DFT results

Y₃Ga (space group P4/mmm, no. 123); rMS-RPBEl; E_f: -0.3 eV per atom
CuGeBiTe (space group R3m); r2SCAN+D3(BJ)-ATM; E_f: 0.0 eV per atom
BaZnO₂ (space group P3₁21, no. 152); MACE-MPA-0 (machine-learned potential); E_f: -2.1 eV per atom
Zr₂N₂Te (space group P6₃/mmc, no. 194); r2SCAN-L; E_f: -1.6 eV per atom
GaAl₄As₂P₃ (space group I4̄m2, no. 119); vdW-DF-cx (remark: doubtful: it includes the strain energy of another functional's geometry); E_f: -0.5 eV per atom
VCoSi (space group F4̄3m, no. 216); MS2; E_f: -0.5 eV per atom
Co₂FeZn (space group P4/mmm, no. 123); r2SCAN+rVV10 (remark: doubtful: it includes the strain energy of another functional's geometry); E_f: -0.1 eV per atom
InGaNSb (space group R3m); PET-MAD-S 1.6 (machine-learned potential) (remark: doubtful: it relaxed to a cell whose proportions differ from the given one's by over 8%); E_f: 0.0 eV per atom
CoCuIn₃ (space group P3m1, no. 156); DFT (PBEsol); E_f: 0.0 eV per atom
CdHgZn₂O₄ (space group R3m, no. 160); DFT (LDA); E_f: -1.2 eV per atom
BaCu (space group R-3m); rSCAN; E_f: 0.0 eV per atom
BeCu₂GeSe₂S₂ (space group C2, no. 5); hybrid DFT (HSE06); E_f: -0.5 eV per atom
TiZrTa₂Ge₂ (space group I4mm, no. 107); DFT (PBEsol); E_f: -0.6 eV per atom
PdPtSn₂S₈ (space group P1̄, no. 2); r2SCAN+D3(BJ); E_f: -0.5 eV per atom
Zr₃S₃Se₂Te (space group P3m1, no. 156); BEEF-vdW; E_f: -1.4 eV per atom
SrScS₂Cl (space group C2/m, no. 12); DFT (r2SCAN); E_f: -2.3 eV per atom
NiAl4Ga (space group P4/mmm); TM; E_f: -0.2 eV per atom
ordered Zr₃Ga₀.₅Al₀.₅ (space group P6̄m2, no. 187); LAK (remark: doubtful: it includes the strain energy of another functional's geometry); E_f: -0.3 eV per atom
Ga₂AlPN₂ (space group Imm2, no. 44); hybrid DFT (HSE06) (remark: doubtful: it includes the strain energy of another functional's geometry); E_f: -0.5 eV per atom
In₃AuP₄ (space group I4̄2m, no. 121); PET-OMAD-S (machine-learned potential); E_f: 0.0 eV per atom
BaRuTe (space group P6̄m2, no. 187); PET-OMat-S (machine-learned potential); E_f: -0.4 eV per atom
Ba₂AuSb (space group P4/mmm, no. 123); AM05; E_f: -0.9 eV per atom
Sn₂GeSSe₅ (space group P3m1, no. 156); r2SCAN+rVV10; E_f: -0.3 eV per atom
TaTi₂Ru₃ (space group P4/mmm, no. 123); PET-MAD-S 1.6 (machine-learned potential); E_f: -0.7 eV per atom
La₂Al₂SeS₃ (space group Pm, no. 6); DFT (LDA) (remark: doubtful: it includes the strain energy of another functional's geometry); E_f: -1.5 eV per atom
Al₄PAs₂Sb (space group R3m, no. 160); DFT (LDA); E_f: -0.4 eV per atom
tetragonal scheelite BiVO4 (space group I41/a); DFT (LDA); E_f: -2.1 eV per atom
Au3TaS4 (space group P-43m); DFT (PBEsol); E_f: -0.4 eV per atom
Hg₂Zn₄SeTe₅ (space group P3m1, no. 156); DFT (r2SCAN); E_f: -0.4 eV per atom
CaO₂ (space group Pa3̄, no. 205); r2SCAN+D3(BJ); E_f: -2.1 eV per atom [observed: CaO2 (I4/mmm): formation enthalpy = -652.7 kJ/mol, or -2.255 eV/atom (298 K)]
TiNb2Sn (space group Ama2); hybrid DFT (HSE06) (remark: doubtful: it includes the strain energy of another functional's geometry); E_f: -0.3 eV per atom
Ti₂VGeSi₅ (space group C2, no. 5); DFT (LDA); E_f: -0.6 eV per atom